compound  case  method  remark  result
OSG network (SiCOH) of composition Si32C16O48H32 whose bridging units are 25% CH2  reaction Si-C + NH3 → Si-NH2 + H-C of one molecule with one Si-C bond, product configuration for scission of one 1.87 Å bond selected as typical, originally with 2 O and 2 C on the attacked Si and 2 H and 2 Si on the outgoing C, whose other bonds lay at 108°, 108° and 120° to it  r2SCAN+rVV10  the glass is a bond-switching model  Bader charge on the attacked Si atom 3.14 e; leaving C Bader charge -0.74 e; atoms-in-molecules (AIM) net charge of the molecule's nitrogen -1.62 e; QTAIM charge of the transferred H atom 0.05 e
densified amorphous SiO2  reaction Si-O + HF → Si-F + H-O of one molecule with one Si-O bond, at one 1.63 Å bond picked as typical, with the attacked Si bonded to 4 O, and the leaving O to 2 Si at an angle of 148° to the bond, before the molecule comes  r2SCAN+rVV10  the glass is a bond-switching model  Bader charge on the attacked Si atom 3.26 e; leaving O Bader charge -1.64 e
hydrogenated amorphous silicon carbide (SiC:H) with 42% H (modelled as Si40C44H60)  reaction Si-Si + HF → Si-F + H-Si of one molecule with one Si-Si bond, at one 2.48 Å bond picked as typical, with the attacked Si bonded to 3 C and 1 Si, and the leaving Si to 3 C and 1 Si at angles of 99°, 107° and 110° to the bond, in the product  r2SCAN+rVV10  the glass is a bond-switching model  Bader charge on the attacked Si atom 2.85 e; leaving Si Bader charge 2.77 e; atoms-in-molecules (AIM) net charge of the molecule's fluorine -0.92 e; QTAIM charge of the transferred H atom -0.74 e
amorphous SiO2 with one OH group to six Si (modelled as Si36O75H6)  reaction Si-O + H2 → Si-H + H-O of one molecule with one Si-O bond, at one 1.64 Å bond picked for a low transition state, with the attacked Si bonded to 4 O, and the leaving O to 2 Si at an angle of 120° to the bond, at the transition state  r2SCAN+rVV10  the glass is a bond-switching model  Bader charge on the attacked Si atom 3.22 e; leaving O Bader charge -1.53 e; Bader charge of the molecule-derived attacking H -0.50 e; QTAIM charge of the transferred H atom 0.45 e
amorphous SiOCN with 11% H (modelled as Si40O40N18C10H14)  reaction Si-N + HF → Si-F + H-N of one molecule with one Si-N bond, at one 1.75 Å bond picked for a low product, with the attacked Si bonded to 2 O and 2 N, and the leaving N to 3 Si at angles of 125° and 126° to the bond, with the molecule beside it, before it reacts  r2SCAN+rVV10  the glass is a bond-switching model  Bader charge on the attacked Si atom 3.17 e; leaving N Bader charge -2.26 e; atoms-in-molecules (AIM) net charge of the molecule's fluorine -0.78 e; QTAIM charge of the transferred H atom 0.71 e
hydrogenated amorphous silicon carbonitride (SiCN:H) with 39% H (modelled as Si36N22C28H54)  reaction Si-H + NH3 → Si-NH2 + H2 of one molecule with one Si-H bond, at one 1.49 Å bond picked as typical, with the attacked Si bonded to 2 H and 2 C, and the leaving H to 1 Si, at the transition state  r2SCAN+rVV10  the glass is a bond-switching model  Bader charge on the attacked Si atom 2.78 e; leaving H Bader charge -0.57 e; atoms-in-molecules (AIM) net charge of the molecule's nitrogen -1.50 e; QTAIM charge of the transferred H atom 0.47 e
amorphous organosilicate dielectric (SiCOH) averaging 0.67 methyl groups per silicon atom (simulated as Si27C18O45H54)  reaction Si-CH3 + HF → Si-F + CH4 of one molecule with one Si-CH3 bond, initial state with the molecule next to the bond, one site chosen for a low-lying TS, bond length 1.83 Å, attacked Si neighbors: 3 O + 1 C, leaving C neighbors: 3 H + 1 Si, angles to the bond: 109°, 110°, 113°  r2SCAN+rVV10  the glass is a bond-switching model  Bader charge on the attacked Si atom 3.15 e; leaving C Bader charge -0.73 e; atoms-in-molecules (AIM) net charge of the molecule's fluorine -0.81 e; QTAIM charge of the transferred H atom 0.76 e
amorphous Si3N4  reaction Si-N + H2S → Si-SH + H-N of one molecule with one Si-N bond, at one 1.65 Å bond picked as typical, with the attacked Si bonded to 4 N, and the leaving N to 2 Si at an angle of 129° to the bond, before the molecule comes  r2SCAN+rVV10  a learned potential made the glass  Bader charge on the attacked Si atom 3.11 e; leaving N Bader charge -2.23 e